DFT results

According to GGA-PBEsol, Rb₂CsScF₆ (I4/m, no. 87) (remark: doubtful) has a hole effective mass mh* harmonically averaged over directions of 3.612 m_0. At the LAK level, InBN2 (P3m1) shows a hole effective mass mh* harmonically averaged over directions of 0.478 m_0. At the GGA-PBE level, Ga₂Al₃P₂As₃ (Imm2, no. 44) ((100) biaxial strain, ε = -1%) shows a hole effective mass mh* harmonically averaged over directions of 0.339 m_0, an E_strain of 2.231 meV atom⁻¹ and a mean in-plane stress σ∥ (positive = tensile) of -1.556 GPa. According to r²SCAN, ScAlO₃ (C2/c, no. 15) has a hole effective mass mh* harmonically averaged over directions of 0.942 m_0. At the r²SCAN level, GaSc₃O₆ (R3, no. 146) ((0001) biaxial strain, ε = -1%) (remark: doubtful) shows a hole effective mass mh* harmonically averaged over directions of 2.971 m_0. According to r²SCAN, Cu₂PbO₂ (C2/c, no. 15) (remark: doubtful) has a hole effective mass mh* harmonically averaged over directions of 1.764 m_0. According to GGA-PBE, MnO₂ (P4₂nm, no. 102) ((001) in-plane biaxial strain of +2%, no out-of-plane cell relaxation) (remark: doubtful) has a hole effective mass mh* harmonically averaged over directions of 2.295 m_0 and an E_strain of 10.08 meV atom⁻¹. According to r²SCAN, SnGe3Si2N8 (Pm) (remark: doubtful) has a hole effective mass mh* harmonically averaged over directions of 2.488 m_0. According to PBE+D3, Ga2CS (P3m1) has a hole effective mass mh* harmonically averaged over directions of 0.296 m_0. According to GGA-PBEsol, MgCd₃ZnTe₅ (Cm, no. 8) ((001) biaxial strain, ε = -2%) has a hole effective mass mh* harmonically averaged over directions of 0.213 m_0, an E_strain of 4.741 meV atom⁻¹ and a mean in-plane stress σ∥ (positive = tensile) of -1.111 GPa. At the LDA+SOC level, half-Heusler HfPtGe shows a hole effective mass mh* harmonically averaged over directions of 0.246 m_0. According to GLLB-SC, SrCdBiF (P4/nmm) (remark: doubtful) has a hole effective mass mh* harmonically averaged over directions of 0.377 m_0. At the AM05 level, Ba₃SnTa₂O₉ (P6₃/mmc, no. 194) shows a hole effective mass mh* harmonically averaged over directions of 0.876 m_0. At the r²SCAN level, Li₂MgGeO₄ (C2/m, no. 12) (remark: doubtful) shows a hole effective mass mh* harmonically averaged over directions of 1.248 m_0. At the GGA-PBE level, K₂TaNbO₆ (R3m, no. 160) ((0001) in-plane biaxial strain of -2.25%, no out-of-plane cell relaxation) (remark: doubtful) shows a hole effective mass mh* harmonically averaged over directions of 1.419 m_0. According to GGA-PBEsol, Ge₅Si₁₁ (Pm, no. 6) ((001) biaxial strain, ε = +1%) has a hole effective mass mh* harmonically averaged over directions of 0.180 m_0, an E_strain of 2.629 meV atom⁻¹ and a mean in-plane stress σ∥ (positive = tensile) of 1.980 GPa.